The reaction Ti-O + HBr → Ti-Br + H-O of one molecule with one Ti-O bond in amorphous TiO2 (at one 1.92 Å bond picked for a low transition state, with the attacked Ti bonded to 5 O, and the leaving O to 3 Ti at angles of 101° and 131° to the bond) was studied in r2SCAN+rVV10 (remark: this method missed its lab check on reaction energies; a learned potential made the glass; other bonds change too; the search is unsure in glasses with a metal; the molecule falls apart with no barrier; the attacked bond doesn't fully break), where its free energy of reaction (each gas at 1 bar, 25 °C) equals 0.68 eV, its free energy of reaction (each gas at 1 bar, 400 °C) equals 1.28 eV and its free energy of reaction (each gas at 1 bar, 900 °C) equals 2.05 eV.

Within r2SCAN+rVV10, the reaction Si-N + HCl → Si-Cl + H-N of one molecule with one Si-N bond in silicon-rich hydrogenated amorphous silicon nitride (SiN:H) with 13% H (modelled as Si52N56H16) (at one 1.71 Å bond picked as typical, with the attacked Si bonded to 4 N, and the leaving N to 3 Si at angles of 105° and 117° to the bond) (remark: this method missed its lab check on reaction energies; the glass is a bond-switching model; the attacked bond doesn't fully break) is found to have a free energy of reaction (each gas at 1 bar, 25 °C) of 1.58 eV, a free energy of reaction (each gas at 1 bar, 400 °C) of 2.19 eV and a free energy of reaction (each gas at 1 bar, 900 °C) of 2.98 eV.

Within r2SCAN+rVV10, the reaction W-O + HF → W-F + H-O of one molecule with one W-O bond in WO3 with an amorphous structure (for one 1.69 Å W–O bond taken as typical, the attacked W having 6 O neighbours and the leaving O having 1 W neighbours) (remark: this method missed its lab check on reaction energies; a learned potential made the glass; its cells are open ones, with large voids; the search is unsure in glasses with a metal; the attacked bond doesn't fully break) is found to have a free energy of reaction (each gas at 1 bar, 25 °C) of 0.31 eV, a free energy of reaction (each gas at 1 bar, 400 °C) of 0.89 eV and a free energy of reaction (each gas at 1 bar, 900 °C) of 1.65 eV.

Within r2SCAN+rVV10, the reaction Na-O + HF → Na-F + H-O of one molecule with one Na-O bond in Na2Si2O5 with an amorphous structure (for one 2.55 Å bond chosen for a low-energy transition state, attacked Na bonded to 5 O, leaving O bonded to 1 Si and 3 Na at 84°, 89° and 161° to that bond) (remark: this method missed its lab check on reaction energies; a learned potential made the glass; other bonds change too; the search is unsure in glasses with a metal; the molecule falls apart with no barrier; the attacked bond doesn't fully break) is found to have a free energy of reaction (each gas at 1 bar, 25 °C) of -1.33 eV, a free energy of reaction (each gas at 1 bar, 400 °C) of -0.74 eV and a free energy of reaction (each gas at 1 bar, 900 °C) of 0.02 eV.